First-principles data

Calculations on an O atom (neighbours Zn at 1.90 Å (which has 4 O), In at 2.04 Å (4 O), In at 2.15 Å (5 O); 2.36 Å from the defect) at an O vacancy with one H 4.1 Å away (charge 0; as H on metal; the missing O was bonded to 2 In and 1 Zn; the metals nearest to the vacant site are In at 1.8 Å, In at 1.9 Å, Zn at 2.2 Å, Zn at 2.5 Å and In at 3.5 Å) in low-density amorphous InGaZnO4 (5.24 g/cm³) with LAK on r2SCAN geometries (remark: not checked against measurements; a learned potential made the glass; this form is never the stable one in HSE06) yield an isotropic ¹⁷O hyperfine coupling of -43.5 MHz, a principal ¹⁷O hyperfine value (smallest in size) of -28.4 MHz, a principal ¹⁷O hyperfine value (middle in size) of -28.6 MHz and a principal ¹⁷O hyperfine value (largest in size) of -73.5 MHz. With r2SCAN, we obtain for an O atom (neighbours Ga at 1.94 Å (which has 5 O), Zn at 2.02 Å (4 O), Ga at 2.03 Å (4 O), In at 2.31 Å (4 O); 1.83 Å from the defect) at an O vacancy with one H 3.8 Å away (charge 0; as H on metal; the missing O was bonded to 1 In and 2 Ga; the metals nearest to the vacant site are In at 1.5 Å, Ga at 1.8 Å, Zn at 2.3 Å, Ga at 2.8 Å and Zn at 3.7 Å) in a-In–Ga–Zn–O with cation ratio In:Ga:Zn = 1:2:1 (remark: not checked against measurements; a learned potential made the glass; this form is never the stable one in HSE06) an isotropic ¹⁷O hyperfine coupling of -41.0 MHz, a principal ¹⁷O hyperfine value (smallest in size) of -27.3 MHz, a principal ¹⁷O hyperfine value (middle in size) of -27.4 MHz and a principal ¹⁷O hyperfine value (largest in size) of -68.2 MHz. Calculations on an O atom (neighbours Zn at 1.96 Å (which has 3 O), In at 2.12 Å (5 O), In at 2.25 Å (5 O), In at 2.26 Å (6 O); 2.36 Å from the defect) at an O vacancy holding one H (charge 0; as H on metal; the missing O was bonded to 1 In, 1 Ga and 2 Zn; nearest metals Zn at 1.9 Å, Ga at 1.9 Å, Zn at 2.4 Å, In at 2.4 Å and Ga at 2.6 Å) in amorphous In-Ga-Zn oxide (In:Ga:Zn = 3:2:1) with LAK on r2SCAN geometries (remark: not checked against measurements; a learned potential made the glass; this form is never the stable one in HSE06) yield an isotropic ¹⁷O hyperfine coupling of -35.0 MHz, a principal ¹⁷O hyperfine value (smallest in size) of -25.1 MHz, a principal ¹⁷O hyperfine value (middle in size) of -25.4 MHz and a principal ¹⁷O hyperfine value (largest in size) of -54.4 MHz. Calculations on an O atom (neighbours Ga at 1.84 Å (which has 4 O), Ga at 1.91 Å (5 O), Ga at 1.93 Å (3 O); 2.57 Å from the defect) at an O vacancy with one H 2.4 Å away (charge 0; as H on metal; the missing O was bonded to 2 In and 1 Ga; the metals nearest to the vacant site are Ga at 1.7 Å, In at 2.0 Å, In at 2.6 Å, In at 3.1 Å and Ga at 3.5 Å) in amorphous In-Ga mixed oxide with a molar In-to-Ga ratio of 1:2 with r2SCAN (remark: not checked against measurements; a learned potential made the glass; this form is never the stable one in HSE06) yield an isotropic ¹⁷O hyperfine coupling of -61.1 MHz, a principal ¹⁷O hyperfine value (smallest in size) of -51.2 MHz, a principal ¹⁷O hyperfine value (middle in size) of -51.5 MHz and a principal ¹⁷O hyperfine value (largest in size) of -80.5 MHz. Calculations on an O atom (neighbours Ga at 1.81 Å (which has 3 O), Ga at 1.96 Å (4 O), Zn at 2.11 Å (6 O); 2.78 Å from the defect) at an O vacancy (charge +1; the missing O was bonded to 3 Ga; nearest metals Ga at 1.5 Å, Ga at 1.7 Å, Ga at 3.0 Å, Ga at 3.2 Å and Ga at 3.6 Å) in amorphous Ga-Zn mixed oxide with a molar Ga-to-Zn ratio of 5:1 with r2SCAN (remark: not checked against measurements; a learned potential made the glass; this form is never the stable one in HSE06) yield an isotropic ¹⁷O hyperfine coupling of -39.4 MHz, a principal ¹⁷O hyperfine value (smallest in size) of -27.1 MHz, a principal ¹⁷O hyperfine value (middle in size) of -27.8 MHz and a principal ¹⁷O hyperfine value (largest in size) of -63.3 MHz. With r2SCAN, we obtain for an O atom (neighbours Ga at 2.03 Å (which has 5 O), In at 2.07 Å (4 O), In at 2.10 Å (5 O), In at 2.29 Å (6 O); 3.58 Å from the defect) at an O vacancy holding one H (charge 0; as H on metal; the missing O was bonded to 4 In; nearest metals In at 1.9 Å, In at 2.0 Å, In at 2.5 Å, In at 2.9 Å and In at 4.1 Å) in amorphous In-Ga-Zn oxide (In:Ga:Zn = 10:1:1) (remark: not checked against measurements; a learned potential made the glass; it may ionize in a larger cell; this form is never the stable one in HSE06) an isotropic ¹⁷O hyperfine coupling of -36.5 MHz, a principal ¹⁷O hyperfine value (smallest in size) of -28.1 MHz, a principal ¹⁷O hyperfine value (middle in size) of -28.4 MHz and a principal ¹⁷O hyperfine value (largest in size) of -53.0 MHz. With HSE06 on r2SCAN geometries, we obtain for an O atom (neighbours Zn at 1.98 Å (which has 5 O), Zn at 2.02 Å (4 O), Zn at 2.06 Å (4 O), In at 2.08 Å (3 O); 4.28 Å from the defect) at an O vacancy holding one H (charge 0; as H on metal; the missing O was bonded to 1 In and 2 Zn; nearest metals Zn at 1.6 Å, In at 2.1 Å, In at 2.5 Å, Ga at 3.0 Å and Zn at 3.0 Å) in a-In–Ga–Zn–O with cation ratio In:Ga:Zn = 1:1:4 (remark: not checked against measurements; a learned potential made the glass; this form is never the stable one in HSE06) an isotropic ¹⁷O hyperfine coupling of -46.6 MHz, a principal ¹⁷O hyperfine value (smallest in size) of -33.0 MHz, a principal ¹⁷O hyperfine value (middle in size) of -33.5 MHz and a principal ¹⁷O hyperfine value (largest in size) of -73.3 MHz. Calculations on an O atom (neighbours Zn at 1.94 Å (which has 4 O), In at 2.06 Å (2 O), In at 2.10 Å (6 O); 3.34 Å from the defect) at an O vacancy holding one H (charge 0; as H on metal; the missing O was bonded to 1 In, 1 Ga and 1 Zn; nearest metals Ga at 1.7 Å, Zn at 1.9 Å, In at 2.5 Å, In at 3.7 Å and In at 3.9 Å) in amorphous In-Ga-Zn oxide (In:Ga:Zn = 2:1:1) with r2SCAN (remark: not checked against measurements; a learned potential made the glass; it may ionize in a larger cell; this form is never the stable one in HSE06) yield an isotropic ¹⁷O hyperfine coupling of -55.5 MHz, a principal ¹⁷O hyperfine value (smallest in size) of -43.6 MHz, a principal ¹⁷O hyperfine value (middle in size) of -44.4 MHz and a principal ¹⁷O hyperfine value (largest in size) of -78.4 MHz. Calculations on an O atom (neighbours Zn at 1.91 Å (which has 3 O), In at 2.23 Å (6 O), In at 2.24 Å (6 O); 2.44 Å from the defect) at an O vacancy with one H 3.3 Å away (charge 0; as H on metal; the missing O was bonded to 1 In, 1 Ga and 1 Zn; the metals nearest to the vacant site are In at 1.7 Å, Zn at 2.1 Å, In at 2.2 Å, Ga at 3.4 Å and In at 3.5 Å) in a-In–Ga–Zn–O with cation ratio In:Ga:Zn = 2:1:2 with LAK on r2SCAN geometries (remark: not checked against measurements; a learned potential made the glass; this form is never the stable one in HSE06) yield an isotropic ¹⁷O hyperfine coupling of -29.9 MHz, a principal ¹⁷O hyperfine value (smallest in size) of -20.7 MHz, a principal ¹⁷O hyperfine value (middle in size) of -20.8 MHz and a principal ¹⁷O hyperfine value (largest in size) of -48.2 MHz. With r2SCAN, we obtain for an O atom (neighbours Ga at 1.82 Å (which has 4 O), Ga at 1.86 Å (3 O), Zn at 1.97 Å (4 O); 3.42 Å from the defect) at an O vacancy with one H 2.2 Å away (charge 0; as H on metal; the missing O was bonded to 2 Ga and 1 Zn; the metals nearest to the vacant site are Ga at 1.9 Å, Zn at 2.5 Å, Ga at 2.7 Å, Zn at 3.1 Å and Zn at 3.2 Å) in a-In–Ga–Zn–O with cation ratio In:Ga:Zn = 1:1:2 (remark: not checked against measurements; a learned potential made the glass; this form is never the stable one in HSE06) an isotropic ¹⁷O hyperfine coupling of -69.7 MHz, a principal ¹⁷O hyperfine value (smallest in size) of -57.0 MHz, a principal ¹⁷O hyperfine value (middle in size) of -57.4 MHz and a principal ¹⁷O hyperfine value (largest in size) of -94.8 MHz. Calculations on an O atom (neighbours Ga at 1.85 Å (which has 4 O), Zn at 1.89 Å (2 O), Zn at 1.90 Å (4 O); 3.25 Å from the defect) at an O vacancy with one H 4.0 Å away (charge 0; as H on metal; the missing O was bonded to 1 Ga and 3 Zn; the metals nearest to the vacant site are Zn at 1.6 Å, Zn at 1.7 Å, Zn at 1.8 Å, Zn at 3.5 Å and Zn at 3.5 Å) in a-In–Ga–Zn–O with cation ratio In:Ga:Zn = 1:3:6 with r2SCAN (remark: not checked against measurements; a learned potential made the glass; this form is never the stable one in HSE06) yield an isotropic ¹⁷O hyperfine coupling of -50.7 MHz, a principal ¹⁷O hyperfine value (smallest in size) of -41.7 MHz, a principal ¹⁷O hyperfine value (middle in size) of -42.3 MHz and a principal ¹⁷O hyperfine value (largest in size) of -68.2 MHz. With HSE06 on r2SCAN geometries, we obtain for an O atom (neighbours Zn at 2.00 Å (which has 4 O), In at 2.12 Å (6 O), In at 2.13 Å (3 O), In at 2.25 Å (6 O); 3.93 Å from the defect) at an O vacancy holding one H (charge 0; as H on metal; the missing O was bonded to 2 In and 1 Zn; nearest metals Zn at 1.9 Å, In at 2.1 Å, In at 2.9 Å, In at 3.2 Å and In at 3.4 Å) in amorphous In-Zn oxide (In:Zn = 1:1) (remark: not checked against measurements; a learned potential made the glass; it may ionize in a larger cell; this form is never the stable one in HSE06) an isotropic ¹⁷O hyperfine coupling of -52.5 MHz, a principal ¹⁷O hyperfine value (smallest in size) of -43.3 MHz, a principal ¹⁷O hyperfine value (middle in size) of -43.6 MHz and a principal ¹⁷O hyperfine value (largest in size) of -70.4 MHz.